Q: What does r2SCAN meta-GGA give for the (110) surface plane of Ag4 Au1 Sn1 in Amm2, orthorhombic (7.7 Å thick) (remark: doubtful: the cells may differ in a second way, such as a distortion that only some of them made, so their differences needn't come from the stated change)?
A: The electronic density of states near the Fermi level (within about 0.2 eV) is 0.320 states/eV per atom.

Task: estimate the HISS result for the (10-10) surface plane of Ca3 Ga3 Ge2 Pd1 in P-62m, hexagonal (6.0 Å thick).
Answer: electronic density of states near the Fermi level (within about 0.2 eV) 0.561 states/eV per atom

Task: estimate the HSE06 hybrid DFT result for the (311) surface plane of Cu3Au-type NbIr₃ (5.9 Å thick).
Answer: electronic density of states near the Fermi level (within about 0.2 eV) 0.823 states/eV per atom

Q: What does HSE06 hybrid DFT give for TiRu5Al4 in P4/mmm?
A: The electronic density of states near the Fermi level (within about 0.2 eV) is 0.540 states/eV per atom.

Q: What does r²SCAN+SOC give for the (100) surface of PdAu4Ag3 in I4/mmm (4.0 Å film)?
A: The electronic density of states near the Fermi level (within about 0.2 eV) is 0.251 states/eV per atom.

Q: What does DFT-LDA give for the (100) surface plane of Co1 Ni5 Rh4 in C2/m, monoclinic (12.8 Å thick)?
A: The electronic density of states near the Fermi level (within about 0.2 eV) is 1.860 states/eV per atom, the near-E_F spin polarization is -19.83 % and the largest local magnetic moment (spin contribution) is 1.590 μB.

Q: What does DFT (PBEsol) give for the (100) surface plane of Co4 Ga1 Mn3 in I4/mmm, tetragonal (6.0 Å thick)?
A: The electronic density of states near the Fermi level (within about 0.2 eV) is 1.203 states/eV per atom, the near-E_F spin polarization is 23.03 % and the largest local magnetic moment (spin contribution) is 3.279 μB.

Q: What does r2SCAN meta-GGA give for the (010) surface plane of Cu1 Ga1 V2 in P2₁/m, monoclinic (4.7 Å thick)?
A: The electronic density of states near the Fermi level (within about 0.2 eV) is 0.675 states/eV per atom.

Q: What does HSE06 hybrid DFT give for Nb3Ru4Cu in I4/mmm?
A: The electronic density of states near the Fermi level (within about 0.2 eV) is 0.190 states/eV per atom.

Q: What does r²SCAN+SOC give for the (110) surface plane of Cu1 Pd2 Ta1 in P4/mmm, tetragonal (4.0 Å thick)?
A: The electronic density of states near the Fermi level (within about 0.2 eV) is 0.852 states/eV per atom.

Task: estimate the HISS result for Mn2 Si1 Ta1 in Fm-3m, cubic.
Answer: electronic density of states near the Fermi level (within about 0.2 eV) 0.415 states/eV per atom, near-E_F spin polarization -100 % and largest local magnetic moment (spin contribution) 0.824 μB

Q: What does r2SCAN meta-GGA give for the (10-10) surface of TiPd2In in P63/mmc (7.6 Å film)?
A: The electronic density of states near the Fermi level (within about 0.2 eV) is 0.608 states/eV per atom.

Q: What does SCAN+rVV10 give for a (100) slab of Mg1 Sc1 Zr1 (~8 Å thick, outermost Mg replaced by Cd)?
A: The electronic density of states near the Fermi level (within about 0.2 eV) is 0.920 states/eV per atom.

Task: estimate the r2SCAN meta-GGA result for a (100) slab of In3 Zr1 (~11 Å thick, outermost In replaced by Mg).
Answer: electronic density of states near the Fermi level (within about 0.2 eV) 0.817 states/eV per atom

Task: estimate the r²SCAN+SOC result for the (110) surface plane of Al1 Mg1 Rh2 in P4/mmm, tetragonal (6.4 Å thick) (remark: doubtful).
Answer: electronic density of states near the Fermi level (within about 0.2 eV) 0.563 states/eV per atom

Q: What does PBEsol+SOC give for the (110) surface plane of Fe1 Ru1 Sc1 Zr1 in F-43m, cubic (4.5 Å thick)?
A: The electronic density of states near the Fermi level (within about 0.2 eV) is 1.577 states/eV per atom, the largest local magnetic moment (spin contribution) is 1.888 μB and the maximum magnitude of the site-projected orbital moment is 0.097 μB.

Q: What does HSE06+D3(BJ) give for a free-standing 2D crystal of Mo2 Nb1 S1 Se5 in Cm, monoclinic (2 monolayers)?
A: The electronic density of states near the Fermi level (within about 0.2 eV) is 0.270 states/eV per atom.

Task: estimate the r2SCAN meta-GGA result for the (11-20) surface of PtCoGe in P3m1 (6.1 Å film).
Answer: electronic density of states near the Fermi level (within about 0.2 eV) 0.583 states/eV per atom, near-E_F spin polarization -34.15 % and largest local magnetic moment (spin contribution) 1.961 μB

Q: What does DFT-LDA give for the (100) surface of Ni3B in Cmcm (5.4 Å film)?
A: The electronic density of states near the Fermi level (within about 0.2 eV) is 0.950 states/eV per atom.

Q: What does r2SCAN meta-GGA give for the (010) surface plane of S2 Sb1 Te3 Y6 in C2/m, monoclinic (12.3 Å thick)?
A: The electronic density of states near the Fermi level (within about 0.2 eV) is 0.505 states/eV per atom.

Q: What does DFT-LDA give for the (100) surface plane of La2 Ni4 P3 in I-4m2, tetragonal (7.9 Å thick)?
A: The electronic density of states near the Fermi level (within about 0.2 eV) is 0.664 states/eV per atom.

Task: estimate the HSE06 hybrid DFT result for a (110) slab of Co1 Ru2 Sc3 (approximately 9 Å thick, {110} in cubic notation, with rhodium replacing the outermost cobalt).
Answer: electronic density of states near the Fermi level (within about 0.2 eV) 0.592 states/eV per atom

Q: What does r2SCAN meta-GGA give for Nb6WPt in I4/mmm?
A: The electronic density of states near the Fermi level (within about 0.2 eV) is 0.722 states/eV per atom.

Q: What does vdW-DF-cx give for Co1 Te1 Y3 in P2₁/m, monoclinic?
A: The electronic density of states near the Fermi level (within about 0.2 eV) is 0.791 states/eV per atom.